Simulation summary

Formula	System	Theory	Average Bader charge per Ce atom [e]	Average Bader charge per Zr atom [e]	Average Bader charge per O atom [e]
polar o-phase ZrO2 with Ce on 12.5% of cation sites, the dopants occupying neighbouring cation planes one after another, perpendicular to the Pca2_1 c axis	variable-cell relaxation to zero stress, Zr28Ce4O64 supercell	r2SCAN+rVV10	2.41	2.69	-1.33